Computed values

[PBEsol] α-cristobalite SiO2(101) surface with 4.9 single silanol groups per nm², band of the symmetric C-H stretch of CH3 bonded to Si (3 modes per cell) at the reacting site before the step O-SiMe3* + ZrCl4 → O-ZrCl3* + SiMe3Cl (earlier: SiMe3(NMe2) binds at O-H and loses NMe2 as HNMe2), supercell cross-section 1.6 nm²: mean length of the stretching bonds = 1.104 Å